{"formula": "InGaO3", "sg": "R32", "case": "(10-10) in-plane biaxial strain of +3%", "xc": "PBE+D3", "calculated energy gap [eV]": 1.36, "experiment": "unstrained InGaO3 (β-Ga2O3 type, C2/m): band gap 3.3 eV (approximate)"}
{"formula": "Zn2GaAl3O8", "sg": "Cm", "case": "-4.5% biaxial strain in the (010) plane", "xc": "PBE+D4", "calculated smallest valence-to-conduction band gap at the same k-point [eV]": 2.711}
{"formula": "BaSnN2C2S2Cl2", "sg": "Pm", "xc": "PBEsol", "mean bond length between the Sn site and its 11 nearest neighbours [Å]": 3.093}
{"formula": "W2MoGeSi5", "sg": "Cm", "xc": "SevenNet-0 (machine-learned potential)", "lowest optical-branch frequency at the BZ center (negative for an imaginary mode) [cm-1]": 70.37}
{"formula": "CuBiSe2", "sg": "R-3m", "xc": "r2SCAN", "unit-cell edge length a [Å]": 4.034, "cell length c [Å]": 19.09, "density [g/cm^3]": 7.969, "average nearest-neighbor distance [Å]": 2.762}
{"formula": "As4SSe3I4", "sg": "Pm", "case": "on the lattice of Sb4SSe3I4", "xc": "PBEsol+D3(BJ)", "effective mass of electrons [mₑ]": 0.27}
{"formula": "CoPt2Ni", "sg": "Cmmm", "xc": "PBEsol", "remark": "not the ground state", "unit-cell edge length a [Å]": 5.357, "cell parameter along the b axis [Å]": 7.167, "cell length c [Å]": 2.684, "density [g/cm^3]": 16.37, "average nearest-neighbor distance [Å]": 2.609, "d_min(Pt–first shell) [Å]": 2.609}
{"formula": "YAg3Si2", "sg": "P6/mmm", "xc": "LDA", "electronic DOS in a window of about ±0.2 eV centered on the Fermi energy [states/eV per atom]": 0.407}
{"formula": "SrGa2", "sg": "P6/mmm", "case": "+0.8% uniaxial strain parallel to [1-100]", "xc": "PBEsol", "average lateral strain [%]": -0.164}
{"formula": "RhNi2Cu2", "sg": "I4/mmm", "xc": "vdW-DF-C09", "remark": "doubtful: it includes the strain energy of another functional's geometry", "formation energy per atom [eV atom⁻¹]": 0.11}
{"formula": "W3Ag", "sg": "P2/m", "xc": "PET-OMAD-S (machine-learned potential)", "Voigt–Reuss–Hill shear modulus [GPa]": 77.69, "Young's modulus (Voigt–Reuss–Hill average) [GPa]": 211.5, "Poisson's ratio from the Hill-averaged bulk and shear moduli": 0.361, "longitudinal sound speed in the polycrystalline material [km s⁻¹]": 4.549, "transverse sound velocity v_t of the polycrystalline aggregate [km s⁻¹]": 2.121, "θ_D from the mean sound velocity [K]": 283.1}
{"formula": "VSeTe", "case": "2D slab, in-plane uniaxial ε = +3%, ⊥ shortest lattice translation, other dimensions kept constant", "xc": "PBEsol", "calculated energy gap [eV]": 0.00}